First-principles data

r2SCAN meta-GGA gives TlCuPO4 (space group C2/c) (remark: without LO-TO splitting) a maximum zone-center phonon frequency (no LO-TO splitting) of 1139 cm⁻¹.